We ran GGA-PBEsol on tetragonal GaAlTe2 [P4/mmm] ((3,3) superlattice) and found that its cell volume per atom is 24.4 Å3/atom. When a nanosheet of Sb2S2Te (parallel bilayer, S-on-S stacking) is calculated with r2SCAN+rVV10, the interlayer binding energy of the bilayer is 0.158 J m⁻². We ran GGA-PBEsol on monoclinic Co2TiHfB6 [C2/m] ((2,2) superlattice) and found that its calculated bandgap energy is 0.00 eV. We ran mBJ on Cu2AlGaS4 [I-4] (1 + 1 superlattice) and found that its onset of the high-absorption region (α ≥ 10/μm) is 2.840 eV, its optical reflectivity at a wavelength of 589 nm is 20.70 %, its 589 nm refractive index is 2.669, its Im(ñ) at 589 nm is 0.044, its 193 nm refractive index is 2.644 and its Im(ñ) at 193 nm is 1.476. We ran PET-OMat-S (machine-learned potential) on monoclinic Cd3Mg3SeSTe4 [Cm] ((2,2) superlattice) and found that its cell volume per atom is 32.0 Å3/atom. We ran PET-OMat-S (machine-learned potential) on cubic RuFeBa2O6 [Fm-3m] and found that its Poisson's ratio from the Hill-averaged bulk and shear moduli is 0.267, its polycrystalline longitudinal elastic wave velocity v_l is 6.141 km/s, its transverse sound velocity v_t of the polycrystalline aggregate is 3.465 km/s and its θ_D^el is 484.8 K. We ran PET-OMAD-S (machine-learned potential) on hexagonal Ga3Cu2Sc [P6/mmm] and found that its modulus of rigidity (Hill average) is 53.50 GPa, its Young's modulus (Voigt–Reuss–Hill average) is 135.9 GPa, its c11 is 160.4 GPa, its c12 is 63.11 GPa, its c13 is 55.09 GPa and its c33 is 225.8 GPa. When monoclinic AlSnGaNi2 [P2/c] ((2,2) superlattice) is calculated with r2SCAN+rVV10, the average DOS within approximately ±0.4 eV of the Fermi level is 0.231 states/eV per atom.